Calculated properties

* amorphous SiO2 film surface with an areal OH density of 4.1/nm², reaction O-[C5H13O2Si]* + HfCl4 → O-HfCl3* + [C5H13O2Si]Cl at a full inhibitor layer of trimethoxy(propyl)silane (bound by Si(nPr)(OMe)3 + H* → SiC5H13O2* + CH4O; 2.8 per nm²), at a gas pressure of 10 Pa, in a 1.45 nm² simulation cell: transition-state theory on HSE06-D3(BJ)//r2SCAN+rVV10 (remark: not checked against measurements; one patch of a glass that a learned potential made; the slab has a lower form; with estimated vibrations) decadic logarithm of the rate coefficient in s⁻¹ for reaction out of the adsorbed state at 250 °C -14.1